DFT results

* freestanding ZrO₂ membrane with (1̄11) faces and 6 cation layers, derived from the monoclinic P21/c polymorph, 2×1 cell, bare, 2 Al_Zr + 1 V_O per 89 Å² cell, dopants in the second cation layer: LDA on r2SCAN+rVV10 geometries (remark: the same calculation in r2SCAN+rVV10 missed its lab check) dopant site energy relative to the mid-film position (negative = more stable) -0.304 eV per Al
* 6-cation-layer unsupported (101) slab of anatase TiO₂ (space group I41/amd), (2×1) surface supercell, unpassivated, 1 Al_Ti + 1 F_O per 39 Å², dopants in the subsurface (second) cation layer: one-shot HSE06 on r2SCAN+rVV10 orbitals and geometries (remark: the same calculation in r2SCAN+rVV10 missed its lab check) dopant site energy relative to the mid-film position (negative = more stable) -0.047 eV per Al
* isolated slab with 6 metal-atom layers built from bulk ferroelectric Pca21 HfO₂ in the (111) orientation, polar axis c, with 1 × (OH⁻ added on the positive face and H⁺ added on the negative face), doped with 1 Al for Hf and 1 interstitial H per 45 Å² cell, dopants in the outermost cation layer at the polarization's positive face: PBEsol on r2SCAN+rVV10 geometries (remark: the same calculation in r2SCAN+rVV10 missed its lab check) dopant site energy relative to the mid-film position (negative = more stable) -1.379 eV per Al